DFT results

α-cristobalite SiO2(101) with 4.9 single silanols per nm², band of the O-H stretch of OH bonded to Hf (the 3rd highest in wavenumber of 3 such; one mode per cell) at the reacting site after the step O-HfCl(OH)2* + H2O → O-Hf(OH)3* + HCl (earlier: HfCl4 binds at O-H and loses Cl as HCl, then H2O replaces the grafted group's Cl with OH, releasing HCl (twice)), 1.6 nm² cell; PBEsol (remark: not checked against measurements; the product may have lower forms); absolute IR intensity A per cell (E-field perpendicular to the surface) 25 km/mol